Sc2PSb [P63/mmc], on the lattice of Sc2PBi by HISS+SOC => density of states within about 0.2 eV of the Fermi level 0.134 states/eV per atom
Pd₂PtSe₆ [C2/m, no. 12] by rVV10 => density of states within about 0.2 eV of the Fermi level 0.376 states/eV per atom
CdSrO₂ [P4/mmm, no. 123] by DFT-PBEsol => density of states within about 0.2 eV of the Fermi level 0.059 states/eV per atom, shear modulus (Hill average) 58.91 GPa, Young's modulus (Hill average) 150.3 GPa, elastic constant C11 182.6 GPa, elastic constant C12 85.08 GPa, elastic constant C13 62.89 GPa
AlIr₂Ti [Fm3̄m, no. 225] by DFT (LDA) => density of states within about 0.2 eV of the Fermi level 1.250 states/eV per atom, mean Fermi velocity 2.077 10⁵ m/s
Ta2GaC MAX phase [P63/mmc], +2% biaxial strain in the (0001) plane by DFT (LDA) => density of states within about 0.2 eV of the Fermi level 0.421 states/eV per atom
InPt₂ [P6₃/mmc, no. 194], -2% biaxial strain in the (0001) plane by TPSS => density of states within about 0.2 eV of the Fermi level 0.259 states/eV per atom
Rh₂YP₂ [P4/nmm, no. 129], +2% uniaxial strain along [001] by WC => density of states within about 0.2 eV of the Fermi level 0.469 states/eV per atom
Al₄CuPt₅ [P4/mmm, no. 123], on the lattice of Ni5CuAl4 by DFT (LDA) => density of states within about 0.2 eV of the Fermi level 0.336 states/eV per atom
CoY₃C₄ [C2/m, no. 12], on the lattice of Ca3CoC4 by optB86b-vdW => density of states within about 0.2 eV of the Fermi level 0.370 states/eV per atom
TiSi [P2₁3, no. 198] by LDA (VWN) => density of states within about 0.2 eV of the Fermi level 0.964 states/eV per atom
Al₃Ni₂Co [P4/mmm, no. 123], on the lattice of CoNi2Ga3 by OFR2 => density of states within about 0.2 eV of the Fermi level 0.437 states/eV per atom
PbCoNi₂ [F4̄3m, no. 216] by DFT-PBEsol (remark: doubtful) => density of states within about 0.2 eV of the Fermi level 1.552 states/eV per atom, largest spin moment on one atom 0.788 μB
fluorite-type Al₂Au by r2SCAN+D4 => density of states within about 0.2 eV of the Fermi level 0.293 states/eV per atom, mean Fermi velocity 11.27 10⁵ m/s, shear modulus (Hill average) 45.97 GPa, Young's modulus (Hill average) 122.6 GPa, elastic constant C11 165.8 GPa, elastic constant C12 101.3 GPa
2H-NbS₂, -1% uniaxial strain along [11-20] by optB88-vdW => density of states within about 0.2 eV of the Fermi level 0.928 states/eV per atom, energy relative to the unstrained cell 0.862 meV/atom, uniaxial stress, positive in tension -1.539 GPa
NiPtAl2 [P4/mmm] by hybrid DFT (HSE06) => density of states within about 0.2 eV of the Fermi level 0.271 states/eV per atom, mean Fermi velocity 9.877 10⁵ m/s
Zr2AgAuHg4 [Amm2] by hybrid DFT (HSE06) => density of states within about 0.2 eV of the Fermi level 0.444 states/eV per atom
PtMg₂Ca [Cmcm, no. 63] by HSE12s => density of states within about 0.2 eV of the Fermi level 0.434 states/eV per atom
Ru₇Ni [P6̄m2, no. 187] by DFT (r2SCAN) => density of states within about 0.2 eV of the Fermi level 1.088 states/eV per atom
Ni₂Mn₃Cr [Amm2, no. 38], at 12 GPa by SCAN => density of states within about 0.2 eV of the Fermi level 1.179 states/eV per atom
Ge₂Te₃ [P3̄1m, no. 162] by hybrid DFT (HSE06) => density of states within about 0.2 eV of the Fermi level 0.305 states/eV per atom
Al₃Ga₂N₄P [I4̄m2, no. 119] by DFT-PBEsol => density of states within about 0.2 eV of the Fermi level 0.029 states/eV per atom
Pt₂VGe [I4/mmm, no. 139] by OFR2 (remark: not the ground state) => density of states within about 0.2 eV of the Fermi level 0.575 states/eV per atom, mean Fermi velocity 4.587 10⁵ m/s, spin polarisation near the Fermi level 6.12 %, largest spin moment on one atom 1.268 μB
WVTi₃N₅ [R3m, no. 160] by hybrid DFT (HSE06) => density of states within about 0.2 eV of the Fermi level 0.350 states/eV per atom
AlPt₄Nb₂Ti [R3̄m, no. 166], on the lattice of TiNb2Ru4Al by MS-PBEl => density of states within about 0.2 eV of the Fermi level 0.707 states/eV per atom